Calculated properties

Within DFT-LDA, P42/nmc tetragonal Hf0.5Zr0.5O2 containing 6.25% cerium on the metal sites (in-plane lattice fixed to the polar phase's (111) plane at 0% biaxial strain, most stable orientation of this phase, one Hf15Zr15Ce2O64 special quasirandom structure) (remark: not checked against measurements) is found to have an orientationally averaged ε∞ of 5.57.
tetragonal (P42/nmc) ZrO2 with Ca on 3.12% of the cation sites and compensating vacancies on 1.56% of the O sites (clamped to the polar phase's (111) plane at -2% biaxial strain, in its own lowest orientation, one quasi-random Zr31CaO63 cell) was studied in r2SCAN meta-GGA (remark: not checked against measurements; the tetragonal cell is distorted, and is tetragonal only on average), where its orientationally averaged ε∞ equals 4.78.
Within r2SCAN meta-GGA, Y-doped tetragonal (P42/nmc) HfO2 with Y on 6.25% of cation sites and compensating vacancies on 1.56% of O sites (in-plane lattice fixed to the polar phase's (111) plane at -1% biaxial strain, most stable orientation of this phase, one Hf30Y2O63 special quasirandom structure) (remark: not checked against measurements; the tetragonal cell is distorted, and is tetragonal only on average) is found to have an orientationally averaged ε∞ of 4.66.
P42/nmc tetragonal ZrO2 containing 3.12% carbon on the metal sites (relaxed lattice parameters and positions (zero stress), one Zr31CO64 SQS, no configurational averaging) was studied in DFT-LDA (remark: not checked against measurements; the cell is held, and may deform if free), where its orientationally averaged ε∞ equals 5.51.
titanium-doped ZrO2 in the polar Pca2_1 phase, Ti on 12.5% of cation sites (relaxed lattice parameters and positions (zero stress), one Zr28Ti4O64 SQS, no configurational averaging) was studied in r2SCAN+rVV10 (remark: not checked against measurements), where its orientationally averaged ε∞ equals 5.27.
Ge-substituted ZrO2 (monoclinic, P21/c) with a Ge cation fraction of 25% (relaxed lattice parameters and positions (zero stress), one Zr24Ge8O64 SQS, no configurational averaging) was studied in r2SCAN meta-GGA (remark: not checked against measurements; the monoclinic phase is strongly distorted), where its orientationally averaged ε∞ equals 4.72.
tetragonal (P42/nmc) Hf0.5Zr0.5O2 with Sm on 12.5% of the cation sites and compensating vacancies on 3.12% of the O sites (stress-free, one quasi-random Hf14Zr14Sm4O62 cell) was studied in r2SCAN+rVV10 (remark: not checked against measurements; the tetragonal cell is distorted, and is tetragonal only on average; nearer to cubic than to tetragonal), where its orientationally averaged ε∞ equals 4.84.
P42/nmc tetragonal Hf0.5Zr0.5O2 containing 6.25% titanium on the metal sites (in-plane lattice fixed to the polar phase's (111) plane at 0% biaxial strain, most stable orientation of this phase, one Hf15Zr15Ti2O64 special quasirandom structure) was studied in r2SCAN meta-GGA (remark: not checked against measurements; the tetragonal cell is distorted, and is tetragonal only on average), where its orientationally averaged ε∞ equals 4.93.
tetragonal (P42/nmc) HfO2 with B on 6.25% of the cation sites and compensating vacancies on 1.56% of the O sites (stress-free, one quasi-random Hf30B2O63 cell) was studied in DFT-LDA (remark: not checked against measurements; the tetragonal cell is distorted, and is tetragonal only on average), where its orientationally averaged ε∞ equals 5.01.
m-HfO2 (P21/c) with Zr on 50% of cation sites, layered dopant ordering in contiguous cation planes normal to the polar-phase c axis (no applied stress or strain, modeled with a Hf16Zr16O64 cell) was studied in DFT (PBEsol) (remark: not checked against measurements), where its orientationally averaged ε∞ equals 5.13.
Within r2SCAN+rVV10, Al-doped m-HfO2 (P21/c, 6.25% cation substitution, charge-compensating vacancies at 1.56% of O sites, dopants sequentially filling neighboring cation planes normal to the polar-phase b axis) (no applied stress or strain, modeled with a Hf30Al2O63 cell) (remark: not checked against measurements) is found to have an orientationally averaged ε∞ of 4.47.
Within DFT (PBEsol), tetragonal (P42/nmc) Hf0.5Zr0.5O2 co-doped with Gd on 6.25% and Ga on 6.25% of the cation sites, with compensating vacancies on 3.12% of the O sites (relaxed lattice parameters and positions (zero stress), one Hf14Zr14Gd2Ga2O62 SQS, no configurational averaging) (remark: not checked against measurements) is found to have an orientationally averaged ε∞ of 5.24.
La,Sc-codoped polar orthorhombic (Pca2_1) Hf0.5Zr0.5O2 with La on 3.12% and Sc on 3.12% of the cation sites and compensating vacancies on 1.56% of the O sites (relaxed lattice parameters and positions (zero stress), one Hf15Zr15LaScO63 SQS, no configurational averaging) was studied in DFT-LDA (remark: not checked against measurements), where its orientationally averaged ε∞ equals 5.31.
Within HSE06 hybrid DFT, Hf0.5Zr0.5O2 with the monoclinic P21/c structure and dual cation substitution by Sc (6.25%) and W (3.12%) (relaxed lattice parameters and positions (zero stress), one Zr15Hf14Sc2WO64 SQS, no configurational averaging) (remark: not checked against measurements) is found to have an orientationally averaged ε∞ of 4.43.
polar orthorhombic (Pca21) ZrO2 with Ca on 9.38% of the cation sites and compensating vacancies on 4.69% of the O sites (stress-free, one quasi-random Zr29Ca3O61 cell) was studied in HSE06 hybrid DFT (remark: not checked against measurements; the polar phase is strongly distorted), where its orientationally averaged ε∞ equals 4.49.
Within DFT (PBEsol), yttrium and scandium co-doped monoclinic ZrO2 (P21/c) on 6.25% and 6.25% of cation sites respectively, with 3.12% of O sites vacant for charge compensation (relaxed lattice parameters and positions (zero stress), one Zr28Y2Sc2O62 SQS, no configurational averaging) (remark: not checked against measurements) is found to have an orientationally averaged ε∞ of 5.12.